Computed values

crystal & space group & system & experiment & theory & remark & result \\
\hline
stannite CZGS & I4̄2m & uniaxial [001] strain of +2.4%, laterally clamped & unstrained Cu2ZnGeS4 (stannite, I-42m): band gap = 2.25 eV (300 K, direct) & r²SCAN & - & calculated smallest direct gap 0.687 eV \\
rhombohedral GaAl₃P₃Sb & R3m & - & - & r²SCAN & - & formation energy per atom -0.52 eV per atom \\
rhombohedral GaAlO₂ & R3̄m & +1.2% [11̄00] uniaxial strain & - & HSE06 & - & lowest optical-branch frequency at the BZ center (negative for an imaginary mode) 117.3 cm⁻¹ \\
KAu3S2 & P-3m1 & - & - & SevenNet-0 (machine-learned potential) & - & bulk modulus 11 GPa \\
cubic W₂MoCr & Fm3̄m & - & - & r²SCAN & - & atomic volume 14.8 Å³/atom \\
hexagonal NaIBr₂ & P6₃/mmc & - & - & rSCAN & doubtful: it includes the strain energy of another functional's geometry & formation energy per atom -1.05 eV per atom \\
rhombohedral ZrTiCSe & R3m & - & - & rMS-RPBEl & - & formation energy per atom -1.13 eV per atom \\
KCuSe & Cmcm & - & - & PBEsol & - & lowest optical-branch frequency at the BZ center (negative for an imaginary mode) 32.72 cm⁻¹; one-third of the trace of the high-frequency dielectric tensor 3.985; zero-frequency electronic refractive index (directional average) 1.996 \\
ScAl4AgSe8 & R3m & - & - & HSE06 & - & volumetric mass density 4.694 g/cm³; mean distance to the closest neighbouring atom 2.491 Å; lattice constant a 7.608 Å; c 18.90 Å; average distance from Sc to its 4 nearest neighbors 2.653 Å; average distance from Al to its 4 nearest neighbors 2.519 Å \\
Ca2Cu2AsBi & Amm2 & - & - & PBEsol & - & atomic volume 21.7 Å³/atom \\
monoclinic Cs₂AcLaSe₃S & Pm & - & - & PBEsol & - & atomic volume 35.3 Å³/atom \\
monoclinic CsTaOCl₄ & C2 & - & - & SevenNet-0 (machine-learned potential) & - & formation energy per atom -1.96 eV per atom \\